{"compound": "IrRu2Hf3", "space_group": "P4/mmm", "method": "DFT-PBEsol", "lowest optical phonon frequency at Γ (imaginary shown as negative) [1/cm]": 71.17, "phonon-induced electrical resistivity parallel to the basal plane at 300 K [μΩ cm]": 20.88, "e-ph resistivity at 300 K (I ∥ c) [μΩ cm]": 26.98, "electron-phonon coupling strength λ": 0.387, "300 K electron mean free path [nm]": 7.815}